Simulation summary

rhombohedral FeIn2AlO6 in No. 146 (at a temperature of 600 K) was studied in r²SCAN+U, where its lattice thermal conductivity equals 5.0 W/(m K), its isotopically pure lattice thermal conductivity equals 5.0 W/(m K), its lattice thermal conductivity in 100 nm grains equals 3.4 W/(m K), its lattice thermal diffusivity equals 1.4 mm²/s, its isochoric heat capacity equals 3.55 MJ/(m³ K) and its heat capacity weighted anharmonic linewidth percent of frequency equals 4.0.

orthorhombic Ca3Ga2P4 in No. 58 (at a temperature of 600 K) was studied in r²SCAN, where its lattice thermal conductivity equals 1.8 W/(m K), its isotopically pure lattice thermal conductivity equals 1.8 W/(m K), its lattice thermal conductivity in 100 nm grains equals 1.5 W/(m K), its lattice thermal diffusivity equals 1.0 mm²/s, its isochoric heat capacity equals 1.83 MJ/(m³ K) and its heat capacity weighted anharmonic linewidth percent of frequency equals 3.6.

monoclinic SrMo2O2(P2O7)2 in No. 14 (at a temperature of 600 K) was studied in r²SCAN+U, where its lattice thermal conductivity (a) equals 1.1 W/(m K), its lattice thermal conductivity (b) equals 1.1 W/(m K) and its lattice thermal conductivity (c) equals 1.2 W/(m K).

Cs2Li2TiO4 in P-1 (at 300 K) was studied in r²SCAN, where its lattice thermal conductivity (a) equals 1.2 W/(m K), its lattice thermal conductivity (b) equals 1.2 W/(m K) and its lattice thermal conductivity (c) equals 0.84 W/(m K).

Within r²SCAN, tetragonal hafnium germanate (HfGeO4) in No. 141 (at a temperature of 300 K) is found to have a lattice thermal conductivity of 13 W/(m K), an isotopically pure lattice thermal conductivity of 13 W/(m K), a lattice thermal conductivity in 100 nm grains of 8.0 W/(m K), a lattice thermal diffusivity of 5.0 mm²/s, an isochoric heat capacity of 2.60 MJ/(m³ K) and a heat capacity weighted anharmonic linewidth percent of frequency of 1.4.

rhombohedral NaAcPo2 in No. 166 (at a temperature of 300 K) was studied in r²SCAN+rVV10, where its lattice thermal conductivity equals 1.3 W/(m K), its isotopically pure lattice thermal conductivity equals 1.3 W/(m K), its lattice thermal conductivity in 100 nm grains equals 1.1 W/(m K), its lattice thermal diffusivity equals 1.3 mm²/s, its isochoric heat capacity equals 1.06 MJ/(m³ K) and its heat capacity weighted anharmonic linewidth percent of frequency equals 3.8.

Within r²SCAN, orthorhombic RaAl4S7 in No. 31 (at a temperature of 600 K) is found to have a lattice thermal conductivity of 0.87 W/(m K), an isotopically pure lattice thermal conductivity of 0.88 W/(m K), a lattice thermal conductivity in 100 nm grains of 0.79 W/(m K), a lattice thermal diffusivity of 0.51 mm²/s, an isochoric heat capacity of 1.70 MJ/(m³ K) and a heat capacity weighted anharmonic linewidth percent of frequency of 4.2.

BaZnBe2(BO3)2F2 in P-3 (at 300 K) was studied in r²SCAN, where its lattice thermal conductivity (a) equals 6.1 W/(m K), its lattice thermal conductivity (b) equals 6.1 W/(m K) and its lattice thermal conductivity (c) equals 2.3 W/(m K).

triclinic MgNiW2O8 in No. 1 (at a temperature of 300 K) was studied in r²SCAN+U, where its lattice thermal conductivity (a) equals 6.3 W/(m K), its lattice thermal conductivity (b) equals 5.5 W/(m K) and its lattice thermal conductivity (c) equals 4.0 W/(m K).

monoclinic SmZrF7 in No. 4 (at a temperature of 300 K) was studied in r²SCAN, where its lattice thermal conductivity equals 1.0 W/(m K), its isotopically pure lattice thermal conductivity equals 1.0 W/(m K), its lattice thermal conductivity in 100 nm grains equals 0.98 W/(m K), its lattice thermal diffusivity equals 0.45 mm²/s, its isochoric heat capacity equals 2.20 MJ/(m³ K) and its heat capacity weighted anharmonic linewidth percent of frequency equals 7.9.

Within r²SCAN, double perovskite LiPr2OsO6 (at a temperature of 600 K) is found to have a lattice thermal conductivity (a) of 2.0 W/(m K), a lattice thermal conductivity (b) of 1.6 W/(m K) and a lattice thermal conductivity (c) of 2.2 W/(m K).

Within r²SCAN, Hf2FePtBi2 in I-42d (at 300 K) is found to have a lattice thermal conductivity (a) of 6.9 W/(m K), a lattice thermal conductivity (b) of 6.9 W/(m K) and a lattice thermal conductivity (c) of 6.4 W/(m K).

rhombohedral Ge2O3 in No. 148 (at a temperature of 600 K) was studied in r²SCAN+rVV10, where its lattice thermal conductivity equals 11 W/(m K), its isotopically pure lattice thermal conductivity equals 12 W/(m K), its lattice thermal conductivity in 100 nm grains equals 6.2 W/(m K), its lattice thermal diffusivity equals 4.0 mm²/s, its isochoric heat capacity equals 2.88 MJ/(m³ K) and its heat capacity weighted anharmonic linewidth percent of frequency equals 3.3.

rhombohedral SrSiF in No. 166 (at a temperature of 300 K) was studied in r²SCAN, where its lattice thermal conductivity (a) equals 9.7 W/(m K), its lattice thermal conductivity (b) equals 9.7 W/(m K) and its lattice thermal conductivity (c) equals 5.5 W/(m K).

Within r²SCAN, YCuSe2 in C2/m (at 300 K) is found to have a lattice thermal conductivity (a) of 2.3 W/(m K), a lattice thermal conductivity (b) of 3.6 W/(m K) and a lattice thermal conductivity (c) of 2.0 W/(m K).

Within r²SCAN+rVV10, orthorhombic ordered Mg0.5Zn0.5Se in No. 31 (at a temperature of 300 K) is found to have a lattice thermal conductivity of 12 W/(m K), an isotopically pure lattice thermal conductivity of 13 W/(m K), a lattice thermal conductivity in 100 nm grains of 6.3 W/(m K), a lattice thermal diffusivity of 7.6 mm²/s, an isochoric heat capacity of 1.60 MJ/(m³ K) and a heat capacity weighted anharmonic linewidth percent of frequency of 0.83.

AgSiF6 in P-1 (at 600 K) was studied in r²SCAN, where its lattice thermal conductivity (a) equals 1.9 W/(m K), its lattice thermal conductivity (b) equals 1.4 W/(m K) and its lattice thermal conductivity (c) equals 2.2 W/(m K).

SrTa2O6 in Pnma (at 600 K) was studied in r²SCAN, where its lattice thermal conductivity equals 2.9 W/(m K), its isotopically pure lattice thermal conductivity equals 2.9 W/(m K), its lattice thermal conductivity in 100 nm grains equals 2.6 W/(m K), its lattice thermal diffusivity equals 0.98 mm²/s, its isochoric heat capacity equals 2.91 MJ/(m³ K) and its heat capacity weighted anharmonic linewidth percent of frequency equals 4.7.

Within r²SCAN, MgInAlO4 in P4122 (at 600 K) is found to have a lattice thermal conductivity of 8.6 W/(m K), an isotopically pure lattice thermal conductivity of 8.7 W/(m K), a lattice thermal conductivity in 100 nm grains of 5.7 W/(m K), a lattice thermal diffusivity of 2.5 mm²/s, an isochoric heat capacity of 3.50 MJ/(m³ K) and a heat capacity weighted anharmonic linewidth percent of frequency of 2.6.

Within r²SCAN, trigonal AlSnSbO6 in No. 163 (at a temperature of 600 K) is found to have a lattice thermal conductivity of 11 W/(m K), an isotopically pure lattice thermal conductivity of 11 W/(m K), a lattice thermal conductivity in 100 nm grains of 7.2 W/(m K), a lattice thermal diffusivity of 3.0 mm²/s, an isochoric heat capacity of 3.51 MJ/(m³ K) and a heat capacity weighted anharmonic linewidth percent of frequency of 1.6.

Within r²SCAN+rVV10, trigonal RbGaSbH in No. 156 (at a temperature of 300 K) is found to have a lattice thermal conductivity (a) of 4.1 W/(m K), a lattice thermal conductivity (b) of 4.1 W/(m K) and a lattice thermal conductivity (c) of 2.5 W/(m K).

Within r²SCAN+rVV10, orthorhombic SrCaMgAs2 in No. 36 (at a temperature of 300 K) is found to have a lattice thermal conductivity (a) of 3.6 W/(m K), a lattice thermal conductivity (b) of 2.3 W/(m K) and a lattice thermal conductivity (c) of 2.7 W/(m K).

Within r²SCAN, orthorhombic Ca2Si in Pnma (at 300 K) is found to have a lattice thermal conductivity (a) of 2.2 W/(m K), a lattice thermal conductivity (b) of 2.5 W/(m K) and a lattice thermal conductivity (c) of 2.5 W/(m K).

rhombohedral Sr6Mn5O15 in No. 155 (at a temperature of 300 K) was studied in r²SCAN+U, where its lattice thermal conductivity (a) equals 1.4 W/(m K), its lattice thermal conductivity (b) equals 1.4 W/(m K) and its lattice thermal conductivity (c) equals 3.3 W/(m K).

Within r²SCAN, orthorhombic strontium dialuminate (SrAl4O7) in No. 31 (at a temperature of 300 K) is found to have a lattice thermal conductivity (a) of 1.2 W/(m K), a lattice thermal conductivity (b) of 2.2 W/(m K) and a lattice thermal conductivity (c) of 2.5 W/(m K).

Within r²SCAN, benitoite-type BaSnSi3O9 (at a temperature of 600 K) is found to have a lattice thermal conductivity of 1.9 W/(m K), an isotopically pure lattice thermal conductivity of 1.9 W/(m K), a lattice thermal conductivity in 100 nm grains of 1.6 W/(m K), a lattice thermal diffusivity of 0.74 mm²/s, an isochoric heat capacity of 2.58 MJ/(m³ K) and a heat capacity weighted anharmonic linewidth percent of frequency of 3.7.

Within r²SCAN+rVV10, orthorhombic Sr2MgP2 in No. 36 (at a temperature of 300 K) is found to have a lattice thermal conductivity (a) of 4.8 W/(m K), a lattice thermal conductivity (b) of 2.7 W/(m K) and a lattice thermal conductivity (c) of 3.4 W/(m K).

rhombohedral LaMoN3 in No. 161 (at a temperature of 600 K) was studied in r²SCAN, where its lattice thermal conductivity equals 2.9 W/(m K), its isotopically pure lattice thermal conductivity equals 3.0 W/(m K), its lattice thermal conductivity in 100 nm grains equals 2.6 W/(m K), its lattice thermal diffusivity equals 1.0 mm²/s, its isochoric heat capacity equals 2.91 MJ/(m³ K) and its heat capacity weighted anharmonic linewidth percent of frequency equals 5.4.

monoclinic Ca3CuRhO6 in No. 15 (at a temperature of 600 K) was studied in r²SCAN, where its lattice thermal conductivity (a) equals 2.4 W/(m K), its lattice thermal conductivity (b) equals 1.6 W/(m K) and its lattice thermal conductivity (c) equals 2.5 W/(m K).

monoclinic Pb2PdBr6 in No. 14 (at a temperature of 300 K) was studied in r²SCAN+rVV10, where its lattice thermal conductivity (a) equals 0.43 W/(m K), its lattice thermal conductivity (b) equals 0.40 W/(m K) and its lattice thermal conductivity (c) equals 0.40 W/(m K).

rhombohedral BaPt(BO3)2 in No. 148 (at a temperature of 300 K) was studied in r²SCAN, where its lattice thermal conductivity equals 7.4 W/(m K), its isotopically pure lattice thermal conductivity equals 7.4 W/(m K), its lattice thermal conductivity in 100 nm grains equals 4.6 W/(m K), its lattice thermal diffusivity equals 3.5 mm²/s, its isochoric heat capacity equals 2.11 MJ/(m³ K) and its heat capacity weighted anharmonic linewidth percent of frequency equals 1.4.

Within r²SCAN+U, monoclinic Ba3HfV2O9 in No. 5 (at a temperature of 300 K) is found to have a lattice thermal conductivity of 5.0 W/(m K), an isotopically pure lattice thermal conductivity of 5.0 W/(m K), a lattice thermal conductivity in 100 nm grains of 3.5 W/(m K), a lattice thermal diffusivity of 2.0 mm²/s, an isochoric heat capacity of 2.55 MJ/(m³ K) and a heat capacity weighted anharmonic linewidth percent of frequency of 2.2.